Calculated properties

Q: What does LDA give for orthorhombic ordered Ge₀.₅Si₂.₅C (Amm2, #38)?
A: The D(E) averaged from about 0.2 eV below to about 0.2 eV above EF is 0.101 states/eV per atom.

Q: What does r2SCAN give for Na2HOCl (P21/m)?
A: The frequency of the highest optical mode at Γ in the computed cell is 3783 cm⁻¹.

Task: estimate the rVV10 result for triclinic ordered InSe₂.₅S₀.₅ (P1, #1) (+2% uniaxial strain along [001], other dimensions held).
Answer: lowest optical phonon frequency at Γ (imaginary shown as negative) 34.32 cm⁻¹

Task: estimate the HISS+SOC result for hexagonal CdSnSSe (P-6m2, #187).
Answer: volume per atom 24 Å^3/atom